Q: What does MS-B86bl give for MoNiGe₂ (space group P4mm, no. 99) (remark: doubtful: it includes the strain energy of another functional's geometry)?
A: The formation energy per atom is 0.05 eV atom⁻¹.

Q: What does r2SCAN+D3(BJ) give for HfNb3S6Te2 (space group P3m1)?
A: The formation energy per atom is -1.16 eV atom⁻¹.

Task: estimate the BEEF-vdW result for NbWV₂Si₄ (space group Pmm2, no. 25) (remark: doubtful: it includes the strain energy of another functional's geometry).
Answer: formation energy per atom -0.22 eV atom⁻¹

Q: What does MS-PBEl give for CuGaW₂O₆ (space group R3, no. 146)?
A: The formation energy per atom is -1.27 eV atom⁻¹.

Task: estimate the optPBE-vdW result for Mo₃RuCN₃ (space group Pm, no. 6).
Answer: formation energy per atom -0.21 eV atom⁻¹

Q: What does PET-OMAD-S (machine-learned potential) give for CaTlN (space group P4/nmm, no. 129)?
A: The formation energy per atom is -0.43 eV atom⁻¹.

Task: estimate the rVV10 result for Mg2CdZnSe4 (space group R3m).
Answer: formation energy per atom -0.82 eV atom⁻¹

Q: What does PBEsol give for Ba3PtO4 (space group I4/mmm)?
A: The formation energy per atom is -2.15 eV atom⁻¹.